First-principles data

## AsIrLaPRu (Imm2)
BLYP results
electronic DOS in a window of about ±0.4 eV centered on the Fermi energy: 0.536 states/eV per atom